Calculated properties

HCHO* → CH2* + O* on the Ni/Si-terminated NiSi(010) surface (lattice parameters b < a < c) | rev-vdW-DF2 (remark: not checked against measurements) | reaction energy for separately adsorbed reactants and products: -0.98 eV
amorphous SiO2 with 4.1 OH groups/nm², C atom (in a molecule with no bond to the surface; bonded to 3 H and C; C-C 1.50 Å; one of 2 alike) of intact adsorbed (2,4-dimethylpentadienyl)(ethylcyclopentadienyl)ruthenium, 0.69 nm⁻² coverage | r²SCAN on r²SCAN+rVV10 geometries (remark: one small patch, and a learned potential made the glass; the surface is metastable, as it has a lower form) | ground-state QTAIM charge of C: 0.02 e | Q_Bader of C (final state, incl. core-hole charge): -1.11 e | change in adsorbate Bader electron population from the ground state to the core-hole state (overestimates electron transfer): 0.05